vdW-DF-cx run on wüstite (iron(II) oxide) (remark: in its own antiferromagnetic order) finished: total magnetic moment per atom = 0.00 Bohr magnetons per atom
PBE+D3 run on Gd(NO3)(OH)2 [P21] (remark: in its own antiferromagnetic order) finished: total magnetic moment per atom = 0.00 Bohr magnetons per atom
HSEsol run on orthorhombic Eu3In2P4 [Pnnm] finished: total magnetic moment per atom = 2.33 Bohr magnetons per atom
vdW-DF2 run on L21 Ni2NbAl finished: total magnetic moment per atom = 0.00 Bohr magnetons per atom
DFT (PBEsol) run on cubic Cr23C6 [Fm-3m] finished: total magnetic moment per atom = 0.00 Bohr magnetons per atom
revPBE+D3 run on Fe3Si [Fm-3m] finished: total magnetic moment per atom = 1.21 Bohr magnetons per atom [experiment: saturation moment per atom 1.2 μB (DO3, extrapolated to 0 K)]
PBE+D3 run on monoclinic BaCuB2O5 [C2] (remark: in its own antiferromagnetic order) finished: total magnetic moment per atom = 0.00 Bohr magnetons per atom
DFT (PBEsol) run on cubic niobium-tin finished: total magnetic moment per atom = 0.00 Bohr magnetons per atom
r2SCANh run on rhombohedral LiCa3OsO6 [R-3c] (remark: in its own antiferromagnetic order) finished: total magnetic moment per atom = 0.00 Bohr magnetons per atom
r2SCANh run on Magnéli phase V5O9 finished: total magnetic moment per atom = 0.50 Bohr magnetons per atom
r2SCAN+rVV10 run on hexagonal Ce7Ni3 [P63mc] (remark: it relaxed far from the starting structure; in its own antiferromagnetic order) finished: total magnetic moment per atom = 0.00 Bohr magnetons per atom
optB86b-vdW run on Cr2AlC MAX phase [P63/mmc] (remark: in its own antiferromagnetic order) finished: total magnetic moment per atom = 0.00 Bohr magnetons per atom
vdW-DF2 run on monoclinic europium phosphate finished: total magnetic moment per atom = 1.00 Bohr magnetons per atom
HSE06 hybrid DFT run on gamma titanium aluminide (remark: in its own antiferromagnetic order) finished: total magnetic moment per atom = 0.00 Bohr magnetons per atom
RPBE run on lead hexaferrite (PbFe12O19) finished: total magnetic moment per atom = 0.62 Bohr magnetons per atom [experiment: saturation moment per atom 0.625 μB (magnetoplumbite, crystal-oriented sample, extrapolated to 0 K and infinite field)]
PBE+D3 run on A15 V3Sn [Pm-3n] finished: total magnetic moment per atom = 0.00 Bohr magnetons per atom